PBEsol on r2SCAN geometries predicts that an Ga atom inserted into amorphous Ru37Ta37N26 (initially placed in the largest voids and relaxed, averaged over sites) (remark: not checked against measurements; a learned potential made the glass) has a solution energy (against bulk Ga) of 0.52 eV.
PBEsol on r2SCAN geometries gives Cu on Si's site in Pd2Si (space group P-62m) (the lowest of the inequivalent sites, rich limits set by the pure elements or spontaneous vacancies, ignoring other compounds) (remark: not checked against measurements) a solution energy (Pd-rich, Cu from bulk Cu) of -0.25 eV and a solution energy (Si-rich, Cu from bulk Cu) of 2.04 eV.
PBEsol on r2SCAN geometries gives a Pt-for-C substitution in hafnium carbide (HfC) (space group Fm-3m, cubic) (Δμ_i ≤ 0 and vacancy E_f ≥ 0 as the only bounds on the rich limits, no limits from other compounds) (remark: not checked against measurements) a solution energy (Hf-rich, Pt from bulk Pt) of 2.86 eV and a solution energy (C-rich, Pt from bulk Pt) of 4.08 eV.
HSE06 on r2SCAN geometries predicts that an Ir atom inserted into amorphous Si4O5N2 (charge state q = 0, lowest-energy site per supercell, averaged over supercells) (remark: not checked against measurements; a learned potential made the glass) has a solution energy (against a free Ir atom) of -4.10 eV.
DFT (r2SCAN) predicts that an In-for-Ti substitution in titanium silicide (TiSi2) (space group Cmcm, orthorhombic) (Δμ_i ≤ 0 and vacancy E_f ≥ 0 as the only bounds on the rich limits, no limits from other compounds) (remark: not checked against measurements) has a solution energy (Ti-rich, In from bulk In) of 5.67 eV and a solution energy (Si-rich, In from bulk In) of 4.26 eV.
optB86b-vdW on r2SCAN geometries predicts that an In-for-Si substitution in ruthenium silicide (RuSi) (space group Pm-3m, cubic) (remark: not checked against measurements) has a solution energy (against bulk In and bulk Si) of 1.98 eV.
DD-PBE0 on r2SCAN geometries gives an added tungsten atom in amorphous SiO2 of normal density made by bond switching (charge state q = +2, electron chemical potential at midgap, average over the cells' most stable sites) (remark: not checked against measurements; the glass is a bond-switching model) a solution energy (against a free W atom) of -2.05 eV.
PBEsol on r2SCAN geometries gives a Pd-for-Zr substitution in zirconium nitride (ZrN) (space group Fm-3m, cubic) (remark: not checked against measurements) a solution energy (against bulk Pd and bulk Zr) of 4.80 eV.
PBEsol on r2SCAN geometries predicts that a Fe-for-Si substitution in titanium silicide (Ti5Si3) (space group P6_3/mcm, hexagonal) (remark: not checked against measurements) has a solution energy (against bulk Fe and bulk Si) of 2.37 eV.
DFT (r2SCAN) predicts that Rh on Ir's site in Ir (space group Fm-3m) (remark: not checked against measurements) has a solution energy (against bulk Rh) of -0.09 eV.
r2SCAN+rVV10 on rescaled r2SCAN geometries gives an interstitial P atom in zirconium silicide (ZrSi2) (space group Cmcm, orthorhombic) (ground-state site, P source: PH3, by-product: H2) (remark: not checked against measurements) a solution energy (without zero-point energy) of 2.83 eV and a solution energy (with zero-point energy from r2SCAN) of 2.64 eV.
PBEsol on r2SCAN geometries gives Hf on Si's site in CoSi2 (space group Fm-3m) (remark: not checked against measurements) a solution energy (against bulk Hf and bulk Si) of 0.80 eV.
r2SCAN+rVV10 on r2SCAN geometries predicts that an Ir atom inserted into amorphous ZrSiO4 (charge state q = -1, electron chemical potential at midgap, average over the cells' most stable sites) (remark: not checked against measurements; a learned potential made the glass) has a solution energy (against bulk Ir) of 4.37 eV and a solution energy (against a free Ir atom) of -3.21 eV.
optB86b-vdW on r2SCAN geometries gives an interstitial Cr atom in niobium nitride (NbN) (space group P-6m2, hexagonal) (remark: not checked against measurements) a solution energy (against bulk Cr) of 7.44 eV.
r2SCAN+rVV10 gives one H2 molecule in amorphous MgAl2O4 (at one cell's lowest site, centred 2.45 Å from the nearest atom of the undisturbed glass, closest contact H to O 2.28 Å) (remark: not checked against measurements; a learned potential made the glass) a solution energy (from the free gas, negative if bound) of 0.12 eV and a zero-point correction to the solution energy of 0.14 eV.
optB86b-vdW on r2SCAN geometries gives a Si-for-Nb substitution in niobium nitride (Nb4N3) (space group I4/mmm, tetragonal) (most favorable crystallographically distinct site, rich conditions limited only by the pure elements or spontaneous vacancies, no other intermetallics or compounds included) (remark: not checked against measurements) a solution energy (Nb-rich, Si from bulk Si) of 2.97 eV and a solution energy (N-rich, Si from bulk Si) of 0.95 eV.
RPBE on rescaled r2SCAN geometries predicts that O at a vacancy trap on the Ru sublattice of RuTi intermetallic (space group Pm-3m, cubic) (O with 1 Ru and 4 Ti neighbors, including Ru vacancy formation, chemical potentials from gaseous O2 for O and the pure element for Ru) (remark: not checked against measurements) has a solution energy (without zero-point energy) of -0.90 eV and a solution energy (with zero-point energy from r2SCAN) of -0.86 eV.
DFT (r2SCAN) gives a Nb-for-Ta substitution in tantalum carbide (TaC) (space group Fm-3m, cubic) (remark: not checked against measurements) a solution energy (against bulk Nb and bulk Ta) of 0.05 eV.
optB86b-vdW on r2SCAN geometries gives a Ni-for-Ta substitution in tantalum nitride (TaN) (space group P-62m, hexagonal) (most favorable crystallographically distinct site, rich conditions limited only by the pure elements or spontaneous vacancies, no other intermetallics or compounds included) (remark: not checked against measurements; may not be converged with the cell's size) a solution energy (Ta-rich, Ni from bulk Ni) of 3.46 eV and a solution energy (N-rich, Ni from bulk Ni) of 0.77 eV.
optB86b-vdW on r2SCAN geometries predicts that a Zn-for-Al substitution in OsAl intermetallic (space group Pm-3m, cubic) (remark: not checked against measurements) has a solution energy (against bulk Zn and bulk Al) of 1.69 eV.
DFT (r2SCAN) predicts that a K-for-Si substitution in rhodium silicide (RhSi) (space group Pnma, orthorhombic) (Δμ_i ≤ 0 and vacancy E_f ≥ 0 as the only bounds on the rich limits, no limits from other compounds) (remark: not checked against measurements) has a solution energy (Rh-rich, K from bulk K) of 3.86 eV and a solution energy (Si-rich, K from bulk K) of 5.56 eV.
RPBE on r2SCAN geometries gives a Pd-for-Mo substitution in Mo3Al intermetallic (space group Pm-3n, cubic) (Δμ_i ≤ 0 and vacancy E_f ≥ 0 as the only bounds on the rich limits, no limits from other compounds) (remark: not checked against measurements) a solution energy (Mo-rich, Pd from bulk Pd) of 0.84 eV and a solution energy (Al-rich, Pd from bulk Pd) of 0.53 eV.
PBEsol on r2SCAN geometries predicts that K on Si's site in TaSi2 (space group P6222) (remark: not checked against measurements) has a solution energy (against bulk K and bulk Si) of 6.64 eV.
DFT (r2SCAN) predicts that a Rh-for-Si substitution in nickel silicide (Ni3Si) (space group Pm-3m, cubic) (Δμ_i ≤ 0 and vacancy E_f ≥ 0 as the only bounds on the rich limits, no limits from other compounds) (remark: not checked against measurements) has a solution energy (Ni-rich, Rh from bulk Rh) of 1.29 eV and a solution energy (Si-rich, Rh from bulk Rh) of 3.03 eV.
optB86b-vdW on r2SCAN geometries gives In on Ti's site in TiB2 (space group P6/mmm) (rich limits set by the pure elements or spontaneous vacancies, ignoring other compounds) (remark: not checked against measurements; may not be converged with the cell's size) a solution energy (Ti-rich, In from bulk In) of 6.90 eV and a solution energy (B-rich, In from bulk In) of 3.61 eV.
optB86b-vdW on r2SCAN geometries gives a Ge-for-C substitution in molybdenum carbide (MoC) (space group P-6m2, hexagonal) (Δμ_i ≤ 0 and vacancy E_f ≥ 0 as the only bounds on the rich limits, no limits from other compounds) (remark: not checked against measurements) a solution energy (Mo-rich, Ge from bulk Ge) of 3.36 eV and a solution energy (C-rich, Ge from bulk Ge) of 3.81 eV.
DFT (r2SCAN) predicts that a W-for-Al substitution in Ni2Al3 intermetallic (space group P-3m1, trigonal) (most favorable crystallographically distinct site, rich conditions limited only by the pure elements or spontaneous vacancies, no other intermetallics or compounds included) (remark: not checked against measurements) has a solution energy (Ni-rich, W from bulk W) of 1.52 eV and a solution energy (Al-rich, W from bulk W) of 2.58 eV.
optB86b-vdW on r2SCAN geometries gives substitutional Ir in Re (space group P6_3/mmc, hexagonal) (remark: not checked against measurements) a solution energy (against bulk Ir) of -0.78 eV.
rev-vdW-DF2 on r2SCAN+rVV10 geometries predicts that one Kr atom in vitreous GeSe2 (energetically preferred site in one glass model, centered 3.64 Å from the nearest atom of the unperturbed network, closest approach Kr–Se at 3.75 Å) (remark: not checked against measurements; a learned potential made the glass) has a solution energy (from the free gas, negative if bound) of -0.28 eV.
DFT (r2SCAN) gives a K-for-Si substitution in tungsten silicide (WSi2) (space group I4/mmm, tetragonal) (Δμ_i ≤ 0 and vacancy E_f ≥ 0 as the only bounds on the rich limits, no limits from other compounds) (remark: not checked against measurements; may not be converged with the cell's size) a solution energy (W-rich, K from bulk K) of 6.58 eV and a solution energy (Si-rich, K from bulk K) of 7.05 eV.
r2SCAN on r2SCAN+rVV10 geometries predicts that one H2 molecule in amorphous Y2O3 (at one cell's lowest site, centred 2.44 Å from the nearest atom of the undisturbed glass, closest contact H to O 2.27 Å) (remark: not checked against measurements; a learned potential made the glass; for the intact gas, which may also react with the glass) has a solution energy (from the free gas, negative if bound) of 0.12 eV.
PBEsol on r2SCAN geometries predicts that a Ge-for-Nb substitution in niobium silicide (NbSi2) (space group P6_222, hexagonal) (Δμ_i ≤ 0 and vacancy E_f ≥ 0 as the only bounds on the rich limits, no limits from other compounds) (remark: not checked against measurements) has a solution energy (Nb-rich, Ge from bulk Ge) of 4.69 eV and a solution energy (Si-rich, Ge from bulk Ge) of 2.72 eV.